RhIr₂Fe (100) surface (space group I4/mmm, No. 139), 5.7 Å film / r2SCAN+rVV10 / surface energy 3.3 J/m²